We ran r2SCAN+rVV10 on HBr adsorbed on AlN(0001), with NH2 on three in four of the top Al atoms and NH3 on the rest (coverage 1.00 per nm², intact) (remark: the slab has an unscreened polarization field; at best metastable, as a reacted form is lower in r2SCAN+rVV10) and found that its shortest nonbonded distance from adsorbate Br to surface N is 3.13 Å and its largest change in Br-H bond length on adsorption is 0.008 Å.